First-principles data

Nb1 Ta4 V2 [P2$_{1}$/m] by WC (remark: doubtful: it includes the strain energy of another functional's geometry) => energy relative to the composition-weighted average of Ta$_{4}$Nb$_{3}$ and Ta$_{4}$V$_{3}$ in their R-3m forms 10.25 meV atom⁻¹